Within optB88-vdW on rev-vdW-DF2 geometries, an ordered monolayer of the phosphonic acid C12H11O3P (R-PO(OH)2 → RPO3H* + H*, R = biphenyl-4-yl, H* on a surface anion) on TiO₂ (anatase, (101) surface, no adsorbates) (Γ = 5.17 molecules nm⁻², 2/cell) (remark: not checked against measurements; not every molecule is bonded to the surface; protons moved, so the layer isn't quite the equation's product) is found to have a reaction energy per molecule (from the uncoated surface and the gas, negative if favourable) of -2.35 eV.